First-principles data

formula; method; remark; result
isolated nickel adatom on the (110) surface of tantalum subjected to 3% tensile biaxial strain; GGA-PBEsol; not checked against measurements; hopping diffusion barrier in the easiest direction 0.549 eV
single adatom of W on Cu(111) with one quarter of its top-layer sites taken by Mg; r2SCAN+rVV10; "not checked against measurements; functionals disagree on its spin; the added element's arrangement is assumed"; "hopping diffusion barrier in the easiest direction 0.871 eV; barrier for exchange with a surface atom 0.838 eV"
In monomer on Hf(0001); GGA-PBEsol; the same calculation in r2SCAN+rVV10 missed its lab check on barriers; hopping diffusion barrier in the easiest direction 0.140 eV
Si monomer on Au(100); RPBE; the same calculation in r2SCAN+rVV10 missed its lab check on barriers; hopping diffusion barrier in the easiest direction 0.975 eV
a single Co adatom on two layers of pseudomorphic Cu on Ir(111); GGA-PBEsol; "not checked against measurements; the added element's arrangement is assumed"; "hopping diffusion barrier in the easiest direction 0.148 eV; barrier for exchange with a surface atom 0.064 eV"
Ga monomer on Ni(100); RPBE; the same calculation in r2SCAN+rVV10 missed its lab check on barriers; "hopping diffusion barrier in the easiest direction 0.416 eV; barrier for exchange with a surface atom 0.962 eV"
adsorbed Mo monomer on a pseudomorphic W double layer on Ru(0001); r2SCAN+rVV10; "not checked against measurements; the search for paths was incomplete; probably depends on the cell's size; the added element's arrangement is assumed"; "hopping diffusion barrier in the easiest direction 0.255 eV; hopping diffusion barrier in the second easiest direction 0.268 eV"
a single W adatom on bare wurtzite ZnO(10-10); HSE06//r2SCAN+rVV10; "the same calculation in r2SCAN+rVV10 missed its lab check on barriers; the adatom is metastable, as it's lower once it enters or rearranges the surface; it may sink or react before it hops; the program warned about an electronic state; assumes that the spin changes freely along the path"; "hopping diffusion barrier in the easiest direction 0.221 eV; hopping diffusion barrier in the second easiest direction 1.855 eV"
a single Na adatom on bare β-Mo2N(001); rev-vdW-DF2; the same calculation in r2SCAN+rVV10 missed its lab check on barriers; hopping diffusion barrier in the easiest direction 0.127 eV
Si monomer on Rh(100); GGA-PBEsol; the same calculation in r2SCAN+rVV10 missed its lab check on barriers; "hopping diffusion barrier in the easiest direction 1.362 eV; barrier for exchange with a surface atom 1.099 eV"
Pb monomer on Al(100); r2SCAN+rVV10; this method missed its lab check on barriers; hopping diffusion barrier in the easiest direction 0.543 eV
Rh monomer on Os(0001); r2SCAN+rVV10; this method missed its lab check on barriers; hopping diffusion barrier in the easiest direction 0.519 eV
F monomer on Nb(100); RPBE; the same calculation in r2SCAN+rVV10 missed its lab check on barriers; hopping diffusion barrier in the easiest direction 0.136 eV
Cl monomer on Zr(0001); GGA-PBEsol; the same calculation in r2SCAN+rVV10 missed its lab check on barriers; hopping diffusion barrier in the easiest direction 0.137 eV
adsorbed Zn monomer on Si(100)-(2×1) with one H at each end of every surface dimer; rev-vdW-DF2; the same calculation in r2SCAN+rVV10 missed its lab check on barriers; "hopping diffusion barrier in the easiest direction 0.060 eV; hopping diffusion barrier in the second easiest direction 0.072 eV"
a single Pt adatom on W(110) under 3% of biaxial tension; r2SCAN+rVV10; not checked against measurements; hopping diffusion barrier in the easiest direction 0.588 eV